Ti2AlN [P63/mmc], MAX-phase structure, in tension along [2-1-10], other stresses relaxed; DFT (r2SCAN) (remark: past the first instability in r2SCAN); minimum eigenvalue of the acoustic tensor at 20% tensile strain: -8.7 GPa; minimum eigenvalue of the acoustic tensor at 22.5% tensile strain: -200.8 GPa
zinc blende gallium phosphide, Rh replacing Ga (Rh(Ga)), net spin 1 μB at charge +1 and 0 μB at charge 0; DFT (r2SCAN) (remark: the spin is unsure; a lower electronic state was found; the carrier changes its orbital on the way; from an extrapolated curve; such barriers missed their lab check, and real ones can be far lower); classical hole capture barrier at charge 0 from the configuration coordinate diagram: 0.04 eV
interstitial H in amorphous In-Ga-Sn oxide (In:Ga:Sn = 4:1:1); hybrid DFT (HSE06) (remark: a learned potential made the glass; not checked against measurements; in r2SCAN it would probably ionise first at most sites); σ(Ea,min) over sites for a single metal-to-metal H hop, q = -1: 0.40 eV
H_i near the SiO₂/Si₀.₇₅Ge₀.₂₅(001) interface, Si₀.₇₅Ge₀.₂₅ strained to Si, 0.6 Å into the amorphous SiO2 from interface 1, bonded to 1 Si at charge +1, bonded to 1 Si at charge -1, Fermi level at the VBM of Si0.75Ge0.25, against H2 molecules; HISS (remark: one site in one model; includes a wider rearrangement of the stack; not checked against measurements); defect formation energy in charge state +1: -0.53 eV
amorphous InGaZnO_x (In/Ga/Zn molar ratio 1/2/1), Zn atom (bonded to 4 O at 1.94 to 2.01 Å), defect-free, quenched sample 5; DFT (r2SCAN) (remark: such values missed their lab check; a learned potential made the glass; the sign means little, as η is near 1); ⁶⁷Zn quadrupolar coupling constant C_Q: -16.9 MHz; EFG tensor asymmetry: 0.91
ordered In₀.₂₅Al₀.₇₅P [P4̄3m], Ru replacing In (Ru(In)), an ordered alloy; DD-RSH-CAM (remark: less sure for a partly filled d or f shell); charge-state transition level (+1/0) referenced to the VBM: 1.12 eV; charge-state transition level (+1/0) under the CBM: 1.43 eV; charge-state transition level (0/-1) referenced to the VBM: 1.73 eV; charge-state transition level (0/-1) under the CBM: 0.82 eV; charge-state transition level (-1/-2) referenced to the VBM: 2.18 eV; charge-state transition level (-1/-2) under the CBM: 0.37 eV
a single Cr adatom on Re(0001); DFT (PBEsol) (remark: the same calculation in r2SCAN+rVV10 missed its lab check on metal adatoms; functionals disagree on its spin); ΔE_ads from the free atom (negative = exothermic): -3.399 eV
polar orthorhombic (Pca21) HfO2 with Y on 3.12% of the cation sites and P on 3.12% of the cation sites, stress-free, one quasi-random Hf30YPO64 cell, lowest unconstrained path found for polarization reversal in 32 formula units; DFT (PBEsol) (remark: not checked against measurements; its saddle is one of uniform reversal); barrier height for polarization switching: 17.3 meV per formula unit
adsorbed IrCl(CO)₃ on Ir(111) with preadsorbed B at 21.3 atoms/nm², 1.03 nm² cell; r2SCAN+rVV10//rev-vdW-DF2 (remark: the same calculation in rev-vdW-DF2 missed its lab check on clean surfaces; the surface itself rearranges; an adsorbed state may be short-lived; the search may have missed a lower arrangement of the layer); ΔE_ads (negative for stable adsorption): -2.71 eV
cubic Sc2O3 [Ia-3], Ag migration by the interstitial mechanism, path: the lowest for long-range travel, charge +1; hybrid DFT (HSE06) (remark: not checked against measurements); migration barrier Em: 1.23 eV
reaction RuCl2(CO)3* → RuCl2(CO)2* + CO* on Ru/Si-terminated CsCl-type RuSi(110) precovered with 10.3 H per nm², 0.97 nm² cell; rev-vdW-DF2 (remark: this method missed its lab check on clean surfaces' barriers); activation energy from the adsorbed reactant: 0.43 eV; TS energy vs. gas-phase reactant: -1.78 eV; ΔETS relative to the clean surface (gas-phase reference for both): 0.87 eV
unpassivated clean InAs(110) surface, reaction In(CH3)3(g) → In(CH3)2* + CH3* (dissociative adsorption; In(CH3)2 goes to the As atom and CH3 to the In atom) at two bonded surface atoms (bare In and bare As), 1.57 nm² cell; RPBE//r2SCAN+rVV10 (remark: not checked against measurements); adsorption energy of the reactant before it reacts (negative values mean binding): 0.01 eV; reaction energy relative to the separated reactants: -0.17 eV